Calculated properties

Task: estimate the ωB97M-V without VV10//ωB97X-D3(BJ) result for gaseous Al(iBu) (name: isobutylaluminium) (remark: not checked against measurements).
Answer: mean static electronic polarizability 14.3 Å³

Q: What does rev-vdW-DF2//r2SCAN+rVV10 give for O2 adsorbed on bare MgO(100) (coverage 0.71 per nm², intact) (remark: not checked against measurements)?
A: The adsorption energy (negative if bound) is -0.10 eV.

Q: What does DFT-LDA give for polar orthorhombic (Pca21) ZrO2 with Ti on 6.25% of the cation sites ((001) film at -1% biaxial strain, one quasi-random Zr30Ti2O64 cell) (remark: not checked against measurements)?
A: The lattice constant a is 5.149 Å, the lattice constant b is 4.945 Å and the lattice constant c is 5.048 Å.

Task: estimate the r2SCAN ΔSCF on r2SCAN+rVV10 geometries result for a surface Al atom (bonded to 5 O and F; 3.2 Å below the surface's top heavy atom; one of 10 alike) of fluorinated α-Al2O3(1-102), with 8.2 terminal F and 8.2 bridging F per nm² (remark: its lab check passed, but had no case like this; the surface is metastable, as it has a lower form; its calibration, in a metal, may not carry over).
Answer: core-level Al 2p3/2 binding energy (from the vacuum level, calibrated to one measured line) 84.65 eV

Task: estimate the one-shot HSE06 on r2SCAN+rVV10 orbitals and geometries result for a polar o-phase (Pca21) ZrO<sub>2</sub> (011) film with 8 layers of metal ions and vacuum on both sides (polar axis ∥ c, 1 (O → NH)/38 Å² on each face, +/− faces defined by as-cut P) (remark: not checked against measurements).
Answer: energy of the crystal that it was cut from relative to the bulk monoclinic (P21/c) phase 62.4 meV per cation

Task: estimate the r2SCAN+rVV10 with PBEsol's Born charges and ε∞ result for NaCl-type MgO with 2 Be substituted for Mg per 16 formula units (one quasi-random cell, (111) film clamped to the lattice of NbN, space group P1, pseudocubic axes a ≤ b ≤ c, single domain at 0 K and fixed strain) (remark: this method missed its lab check; r2SCAN+rVV10 misses the rise in permittivity seen in real (Be,Mg)O films).
Answer: mean static permittivity 12.7, static permittivity normal to the film 12.2, static permittivity along a 12.1, static permittivity along b 12.2 and static permittivity along c 13.8

Q: What does transition-state theory on HSE06//r2SCAN+rVV10 with r2SCAN+rVV10's prefactor give for a single Ni adatom on a WSe<sub>2</sub> monolayer (remark: the same calculation in r2SCAN+rVV10 missed its lab check on barriers)?
A: The rate per path of hopping in the easiest direction (25 °C) is 0.00029 s⁻¹, the rate per path of hopping in the easiest direction (100 °C) is 0.55 s⁻¹, the rate per path of hopping in the easiest direction (250 °C) is 3000 s⁻¹ and the rate per path of hopping in the easiest direction (400 °C) is 360000 s⁻¹.

Task: estimate the r2SCAN+rVV10 result for the etch step *HfF3 + HF(g) → *HfF3-F + H (on 1 O) (HF splitting its H-F bond; once the site has reacted with 3 HF) on amorphous HfO<sub>2</sub> with an unpassivated surface (periodic surface cell, 1.19 nm² in area) (remark: one patch of a glass that a learned potential made; other bonds change too; the product isn't quite the equation's).
Answer: zero-point correction to the reaction energy (from the separated reactants to the product) 0.11 eV